First-principles data

CdAl₇ in #225
functional: PBEsol
energy of formation: 0.07 eV/atom

platinum monogermanide in #194
functional: PBEsol
elastic constant C13: 117.1 GPa
elastic constant C33: 363.9 GPa
elastic constant C44: 59.08 GPa
Poisson's ratio (Hill average): 0.371
longitudinal speed of sound in a polycrystal: 4.223 km/s
transverse speed of sound in a polycrystal: 1.913 km/s

TeSe3O in P1, +4.5% uniaxial strain along [010]
functional: PBEsol
remark: doubtful
hole mass (harmonic mean over directions): 0.724 m_e

Ag2AuSn4 in C2/m
functional: HSE06
density of states within about 0.2 eV of the Fermi level: 0.369 states/eV per atom

MnPdNi₄ in #216, ↑↑↓↓ spin order
functional: r2SCAN
density of states within about 0.4 eV of the Fermi level: 1.195 states/eV per atom
largest spin moment on one atom: 4.089 μB

FeRh₄Zn₂Sn in #123
functional: LDA
density of states within about 0.2 eV of the Fermi level: 0.261 states/eV per atom
spin polarisation near the Fermi level: -20.77 %
shear modulus (Hill average): 90.80 GPa
Young's modulus (Hill average): 240.0 GPa
elastic constant C11: 361.3 GPa
elastic constant C12: 127.4 GPa

CrCo in #221
functional: r2SCAN-L
remark: doubtful
density of states within about 0.4 eV of the Fermi level: 0.840 states/eV per atom
spin polarisation near the Fermi level: 77.79 %
largest spin moment on one atom: 1.853 μB

HfZr₂N₃ in #11
functional: r2SCAN
remark: without LO-TO splitting
top optical phonon: 519 cm-1

Ti2SiC in P63/mmc
functional: vdW-DF3-opt1
energy of formation: -0.89 eV/atom

Y₂AuCd in #225
functional: r2SCAN
density of states within about 0.2 eV of the Fermi level: 0.625 states/eV per atom
mean Fermi velocity: 4.932 10⁵ m/s

MnCoSn₂ in #191, up-up-down spin configuration
functional: LDA
largest spin moment on one atom: 1.958 μB

CaNiO₂ in #123
functional: r2SCAN
spin polarisation near the Fermi level: -56.38 %

Fe₂InSe₂ in #139
functional: WC
theoretical band gap: 0.00 eV

La₂Mo₄O₁₅ in #14, (001)-plane biaxial strain: +1%, cell clamped out of plane
functional: r2SCAN0+SOC
theoretical smallest direct gap: 5.746 eV

BaSrAl₄O₈ in #162
functional: PBEsol
volume: 13.5 Å³/atom

Co₄NiCu in #174
functional: LDA
remark: without LO-TO splitting
top optical phonon: 316 cm-1

Cr₅Al₂CN₂ in #166
functional: PBEsol
remark: not the ground state
net moment: 0.53 μB/atom

TaRh in #123
functional: PET-OMat-S (machine-learned potential)
bulk modulus: 226 GPa

VCo₅Ga₆ in #71, +1% biaxial strain parallel to (010)
functional: SevenNet-l3i5 (machine-learned potential)
volume: 12.4 Å³/atom

CoRu₂ in #63, fixed CoNi₂ cell
functional: PBEsol+DMFT
largest lasting moment of a d shell in the paramagnet: 0.160 μB
largest instantaneous moment of a d shell: 1.525 μB
mass enhancement of the quasiparticles: 1.272

Fr₃Bi in #194
functional: mBEEF
remark: doubtful: it includes the strain energy of another functional's geometry
energy of formation: -0.34 eV/atom

ScZrP₂ in #123
functional: MACE-MPA-0 (machine-learned potential)
energy relative to the R-3m order: 1.087 meV/atom

YbMn₂Sn₂ in #139
functional: MACE-MPA-0 (machine-learned potential)
remark: not the ground state
energy of formation: -0.11 eV/atom

V₄Mo₃Ru₂ in #164, at a pressure of 8 GPa
functional: r2SCAN
lattice constant a: 4.249 Å
lattice constant c: 7.857 Å
density: 9.379 g/cm³
mean distance to the nearest neighbour: 2.578 Å